Calculations on the reaction Ru(C6H6)(chd)* + O* → Ru(cyclo[CH2CHCHCHCHCH])(C6H6)* + OH* on Ru(10-15) (chd: 1,3-cyclohexadiene) with rev-vdW-DF2 (remark: this method missed its lab check) yield an activation barrier from the separately adsorbed reactants of 2.03 eV.